## Al2Mn2V3(10-11) surface [R-3m], thickness t = 3.5 Å
GGA-PBEsol results
surface energy γ: 2.84 J/m²

## Ni2Sc2Zr3(110) surface [C2/m], thickness t = 9.3 Å
HSE results
remark: doubtful: it includes the strain energy of another functional's geometry
surface energy γ: 1.70 J/m²

## CuInPt2(100) surface [I4/mmm], thickness t = 6.0 Å
PET-OMat-S (machine-learned potential) results
surface energy γ: 1.39 J/m²

## Co8Fe(100) surface [I4/mmm], thickness t = 11.1 Å
GGA-PBEsol results
surface energy γ: 2.97 J/m²

## MgNbTi2(110) surface [P4/mmm], thickness t = 11.7 Å
r2SCAN+SOC results
surface energy γ: 1.79 J/m²

## Au2InSb(11-20) surface [R-3m], thickness t = 4.2 Å
GGA-PBEsol results
surface energy γ: 0.64 J/m²

## BaCoO2(10-10) surface [P3121], thickness t = 16.4 Å
HSE results
surface energy γ: 0.72 J/m²

## RbNaS [P4/nmm], (100) surface, 9.3 Å film
GGA-PBEsol results
surface energy γ: 0.37 J/m²

## FeTi2Si2 [C2/m], (010) surface, 7.5 Å film
mBEEF results
remark: doubtful: it includes the strain energy of another functional's geometry
surface energy γ: 2.33 J/m²

## Y3C [R-3m], (11-20) surface, 5.3 Å film
PET-OMAD-S (machine-learned potential) results
surface energy γ: 1.16 J/m²

## C2Ga2NbZr3(11-20) surface [P3m1], thickness t = 8.1 Å
r2SCAN+D3(BJ)+SOC results
remark: doubtful: it includes the strain energy of another functional's geometry
surface energy γ: 2.41 J/m²

## ZrGa2Al3 [C2/c], (001) surface, 7.8 Å film
r²SCAN results
surface energy γ: 0.79 J/m²

## CaNiSi2(11-20) surface [P63/mmc], thickness t = 9.6 Å
GGA-PBEsol results
surface energy γ: 1.24 J/m²

## AgSn(100) surface [I4/m], thickness t = 10.6 Å
GGA-PBEsol results
surface energy γ: 0.69 J/m²

## HgZn4S2Te3 [R3m], (11-20) surface, 6.2 Å film
r2SCAN+rVV10 results
surface energy γ: 0.33 J/m²

## CsI3V(10-10) surface [P63/mmc], thickness t = 13.8 Å
GGA-PBEsol results
remark: not the ground state
surface energy γ: 0.08 J/m²

## As2O6Ra(10-11) surface [P-31m], thickness t = 10.4 Å
GGA-PBEsol results
remark: doubtful: the cell isn't fully relaxed
surface energy γ: 0.56 J/m²

## OSr2Te(110) surface [Cmcm], thickness t = 4.1 Å
HSE results
surface energy γ: 0.49 J/m²

## AuAgSb [F-43m], (110) surface, 18.2 Å film
GGA-PBEsol results
surface energy γ: 0.61 J/m²

## BBr3Cl2Sc4(010) surface [C2/m], thickness t = 3.6 Å
r2SCAN+SOC results
remark: doubtful: it includes the strain energy of another functional's geometry
surface energy γ: 0.74 J/m²

## TiMoN [I41md], (110) surface, 4.4 Å film
r²SCAN results
surface energy γ: 2.86 J/m²

## wolframite-type magnesium molybdate(010) surface, thickness t = 11.4 Å
CHGNet 0.3.0 (machine-learned potential) results
surface energy γ: 0.34 J/m²

## Au2SbSn(11-20) surface [R-3m], thickness t = 8.1 Å
PET-OMAD-S (machine-learned potential) results
surface energy γ: 0.55 J/m²

## Sn3Te(110) surface [P4/mmm], thickness t = 12.3 Å
r2SCAN+SOC results
remark: doubtful: it includes the strain energy of another functional's geometry
surface energy γ: 0.30 J/m²

## C6MoTi5(010) surface [C2/m], thickness t = 4.6 Å
WC results
remark: doubtful: it includes the strain energy of another functional's geometry
surface energy γ: 3.89 J/m²

## Zr4FeAg [P4/mcc], (110) surface, 9.2 Å film
HSE results
remark: doubtful: it includes the strain energy of another functional's geometry
surface energy γ: 1.14 J/m²

## CuO6Ru2(100) surface [P42/mnm], thickness t = 4.5 Å
GGA-PBEsol results
surface energy γ: 1.18 J/m²

## MgCd3STe3 [R3m], (11-20) surface, 6.7 Å film
HSE results
surface energy γ: 0.28 J/m²

## IrAsTe [P21/c], (001) surface, 6.2 Å film
r²SCAN results
surface energy γ: 0.96 J/m²

## Pd2SbSr(100) surface [Pnma], thickness t = 11.6 Å
GGA-PBEsol results
surface energy γ: 1.07 J/m²

## Ca2RuZn6 [P-3m1], (0001) surface, 17.4 Å film
HSE results
remark: doubtful: it includes the strain energy of another functional's geometry
surface energy γ: 0.72 J/m²

## Cu2Hf2Pd(100) surface [P4/mbm], thickness t = 13.6 Å
vdW-DF-C09 results
remark: doubtful: it includes the strain energy of another functional's geometry
surface energy γ: 2.36 J/m²